Ra$_2$SrNpO$_6$ [P2$_1$/c] by r2SCAN => net magnetization 0.00 μB per atom
CrCo$_5$P [P4/mmm] by r2SCAN => heat of formation -0.01 eV atom⁻¹
MgIn9Bi2 [P4/mmm] by r2SCAN => ⟨q$_{Bader}$⟩(Mg) 1.38 e, ⟨q$_{Bader}$⟩(In) -0.10 e, ⟨q$_{Bader}$⟩(Bi) -0.25 e
Dy$_2$NiAs$_2$ [P6$_3$/mmc] by r2SCAN => Bader volume averaged over Dy sites 16.4 Å³, Bader volume averaged over Ni sites 15.1 Å³, Bader volume averaged over As sites 27.1 Å³
La2MnSb4 [P-4m2] by r²SCAN+rVV10 => B$_0$ 60 GPa
Li2Nb4O11 [C2/m] by r²SCAN+rVV10 => m$_e$* along b 0.69 m₀, effective mass of electrons along the ab-plane normal 2.7 m₀
Ca$_4$RhAu$_3$ [R$\bar{3}$m] by r2SCAN => density of states at the Fermi energy 0.51 per eV per atom
Sc$_3$NpS$_6$ [P2$_1$/m] by r2SCAN => VBM offset between the two spin channels 0.73 eV, conduction band edge splitting ΔE$_c$ between spin channels 0.12 eV